formula  space group  case  theory  remark  result
Co$_6$PdMn$_5$  Cmmm  -  DFT (PBEsol)  -  ΔE$_f$ 0.07 eV/atom
MnAt2  C2/m  -  r2SCAN+D3(BJ)  -  a-axis length 7.346 Å; b-axis length 4.231 Å; c lattice constant 7.034 Å; theoretical density 7.215 g/cm^3; nearest-neighbor distance averaged over all atoms 2.990 Å; conventional unit-cell parameter β 90.19 °
Al$_4$GaInN$_2$As$_4$  C2/m  -  hybrid DFT (HSE06)  -  density of states N(E) averaged over approximately E$_F$ ± 0.4 eV 0.189 states/eV per atom
Ti$_2$BiScBa$_2$O$_9$  Cmmm  -  DFT (r2SCAN)  -  calculated band gap 2.60 eV
UAuAs2  P4/nmm  -  PET-OMat-S (machine-learned potential)  -  ΔE$_f$ -0.45 eV/atom
Mg$_7$HgS$_6$Se$_2$  P3m1  -  PBEsol+U  -  calculated band gap 1.31 eV
SnBi$_2$CaO$_6$  R3  -  DFT (r2SCAN)  -  ΔE$_f$ -1.89 eV/atom
NiLaO$_6$Cl  P312  -  DFT (PBEsol)  not the ground state; without LO-TO splitting  highest-frequency Γ mode without LO–TO splitting 667 cm^-1
Ni$_4$CaO$_8$  R$\bar{3}$m  -  hybrid DFT (HSE06)  -  calculated band gap 1.46 eV
SnPb$_5$S$_5$Se  Pm  -2% uniaxial deformation along [100]  hybrid DFT (HSE06)  -  calculated band gap 0.45 eV
Al$_5$Ni$_4$Ti  P4/mmm  -2% (001) biaxial strain  HSE12  -  density of states N(E) averaged over approximately E$_F$ ± 0.2 eV 0.253 states/eV per atom
TiZr$_2$S$_4$Se$_2$  P3m1  -  rev-vdW-DF2  -  ΔE$_f$ -1.48 eV/atom
Rb$_2$TeO$_2$F$_4$  I4/m  -2.25% uniaxial deformation along [100]  hybrid DFT (HSE06)  -  calculated band gap 5.39 eV
AlGa$_3$As$_3$Sb  R3m  +1.2% (0001) biaxial strain  hybrid DFT (HSE06)  -  volume per atom 24.8 Å3/atom
Ni$_4$Sr$_2$Si$_3$  I$\bar{4}$m2  -  DFT (LDA)  -  spin polarization around the Fermi energy -5.10 %; largest local magnetic moment (spin contribution) 0.202 μB
Hf$_2$PbSrO$_6$  Pmma  Pmma-ordered, unlike-pair fraction 67%  DFT (r2SCAN)  -  theoretical density 9.067 g/cm^3; nearest-neighbor distance averaged over all atoms 2.174 Å; a-axis length 8.134 Å; b-axis length 5.791 Å; c lattice constant 5.816 Å